{"compound": "SrRuPb2O6", "space_group": "P21/c", "method": "DFT (PBEsol)", "net magnetic moment [μB/atom]": 0.17}
{"compound": "Nb4CuGaC2", "space_group": "P-6m2, #187", "method": "MACE-MPA-0 (machine-learned potential)", "remark": "without LO-TO splitting", "highest zone-center phonon frequency [cm-1]": 515}